Computed values

LaSbSe in P4/nmm was studied in r²SCAN+rVV10, where its colour CIELAB (a*) equals -2, its colour CIELAB (b*) equals 3 and its colour CIELAB (C*) equals 4. Within r²SCAN+SOC, CuNi6Fe in P-6m2 is found to have a magnetic anisotropy constant of 0.36 MJ/m³, a magnetic anisotropy energy of 0.028 meV per magnetic atom, a magnetic anisotropy field of 0.95 T, a magnetic hardness parameter of 0.70 and a bound on the energy product of 183 kJ/m³. Within r²SCAN+SOC, CrZnP2O7 in P-1 is found to have an orbital moments (spins along [−0.67 −0.08 1], Cr) of -0.033 μB and an orbital moments (spins along [−0.04 1 0.04], Cr) of -0.011 μB. Within r²SCAN+rVV10 with HSE06 band edges, Pmn21 Cu2ZnSiS4(010) on C2/c Bi2Se3O10(110) (remark: this method missed its lab check) is found to have a conduction offset (film less substrate) of 1.23 eV. An O-on-N antisite defect (O_{N}) in Hf2ON2 in P1 (Wyckoff position 1a at (0.5, 0.26, 0.03), chemical potentials most favourable to the defect) was studied in r²SCAN with HSE06 band edges (remark: further charges may be stable), where its formation energy with Fermi level at valence band top (charge +1) equals -1.95 eV. MoMn2B4 in Immm was studied in r²SCAN+SOC, where its orbital moments (spins along a, Mn) equals 0.017 μB and its orbital moments (spins along b, Mn) equals 0.020 μB. Nb incorporated on the Hf sublattice (Nb_{Hf}) in SnHf3O8 in P2 (Wyckoff position 1a at (0, 0, 0), chemical potentials most favourable to the defect) was studied in r²SCAN with HSE06 band edges (remark: further charges may be stable), where its formation energy with Fermi level in mid gap equals -0.65 eV. Mg2MnSnO6 in R3 was studied in r²SCAN+SOC, where its magnetic anisotropy constant equals -0.011 MJ/m³ and its magnetic anisotropy energy equals -0.0070 meV per magnetic atom.